Simulation summary

Crystal  System  Theory  Remark  Result
Ru(0001)-p(2×2)-O (θ = 1/4, hcp sites)  C atom (bonded to 3 H and Hf) of intact adsorbed HfCp2Me2, coverage 0.99 per nm²  r²SCAN ΔSCF on r²SCAN+rVV10 geometries  not checked against measurements; at best metastable, as a reacted form is lower  initial-state part of the C 1s shift (relative to C bonded to 3 H and Hf in gaseous HfCp2Me2, after adding the adsorbate-free surface's work function) 1.73 eV
Ge(110):H (1 H per top Ge)  etch step (*Ge)(*GeH)2GeH + HF(g) + H2O(g) → (*Ge)(*GeH)2GeF + H2(g) + H2O(g) (HF replacing H, with H2O as the proton's relay), 1.36 nm² cell  r²SCAN+rVV10  its k-points omit Γ, so the gap may be too wide  bottom of the slab's unoccupied states relative to vacuum at the end of the step, with any evolved gas removed -3.05 eV
adlayer of MoCp on Mo(111)  1.55 nm² cell  rev-vdW-DF2  -  φ (coverage 2.6 nm⁻²) 3.64 eV; Bader net charge per adsorbed species (mean) at 2.6/nm² -0.34 e; φ (coverage 3.2 nm⁻²) 3.64 eV; Bader net charge per adsorbed species (mean) at 3.2/nm² -0.30 e; φ (coverage 3.9 nm⁻²) 3.76 eV; Bader net charge per adsorbed species (mean) at 3.9/nm² -0.32 e
V + Se system (two neutral atoms in free space)  lowest electronic state found, relative to the separate atoms  scalar-relativistic ωB97M-V  not checked against measurements  interaction energy ΔE_int at 2 Å -3.054 eV
gas-phase fragmentation of the NbOF⁻ anion to F⁻ and neutral NbO  -  ωB97M-V//ωB97X-D3(BJ)  not checked against measurements; a ground state's spin is unsure  dissociation energy at 0 K 3.92 eV
H interstitial in amorphous In-Ga-Zn-O (In:Ga:Zn = 1:1:4)  charge +1, as a hydroxyl whose O is bonded to Zn at 1.97 Å, Zn at 1.97 Å, In at 2.30 Å, with the next O 1.54 Å from H  r2SCAN meta-GGA  a learned potential made the glass; this method's wavenumbers just missed their lab check  ω(O-H), harmonic stretch 2774 cm⁻¹; oxygen–hydrogen bond length 1.012 Å; Bader atomic charge of H 0.63 e
aqueous conversion of [Fe(NH3)2(OH)(H2O)2]⁺ (trigonal bipyramidal, quintet) to [Fe(NH3)2(OH)(H2O)]⁺ (tetrahedral, quintet)  balanced by liquid water  r²SCAN-D4/SMD//B3LYP-D4 with no outer waters  not checked against measurements  ΔG°(25 °C) 6.3 kJ/mol
Hf/C co-substituted wurtzite AlN (4.17% of cation sites Hf, 4.17% of anion sites C)  stress-free, one quasi-random Al46Hf2C2N46 cell, uniform polarization reversal through the layered hexagonal structure  r²SCAN+rVV10  -  mean anion–cation relative displacement 1.139 Å; path-averaged effective charge of an anion -3.01 e
porous methylated silica glass (SiCOH) containing two CH3 groups per three Si (modeled by Si₂₇C₁₈O₄₅H₅₄)  reaction Si-CH3 + H2 → Si-H + CH4 of one molecule with one Si-CH3 bond, at one 1.84 Å bond picked as typical, with the attacked Si bonded to 3 O and 1 C, and the leaving C to 3 H and 1 Si at angles of 111°, 111° and 112° to the bond  r²SCAN+rVV10  the glass is a bond-switching model  calculated electronic gap of the cell at k = 0 before the gas molecule enters 6.22 eV; calculated Γ–Γ gap of the periodic cell at the reactant-complex geometry 6.25 eV; calculated transition-state band gap at Γ 4.97 eV; calculated HOMO–LUMO gap of the product cell at Γ 6.28 eV
rock salt MgO  magnesium divacancy (VMg–VMg), charge -2, spin 1, about D2h symmetry, nucleus: O with 4 Mg at 2.04 to 2.11 Å, with the most spin, mean of 2 alike  PBEsol on HSE06 geometries  -  isotropic ¹⁷O hyperfine constant A_iso -11.7 MHz; oxygen-17 anisotropic hyperfine constant b, defined by A∥ = a + 2b -43.2 MHz; ¹⁷O quadrupole coupling constant -10.3 MHz; site spin magnetisation (Voronoi-cell integration) 0.588 electrons
an O vacancy with added 2 F near the interface of amorphous Al2O3 on amorphous InGaZnO4  0.2 Å into the amorphous InGaZnO4 from interface 1  HSE06 hybrid DFT  one site in one model  net magnetic moment (spin only) in charge state 0 0.00 Bohr magnetons
elementary step C₂H₅* + * → C₂H₄* + H* on C54-TiSi₂(111) with Si termination  -  RPBE//rev-vdW-DF2  not checked against measurements  ΔE_rxn (species adsorbed separately) 0.64 eV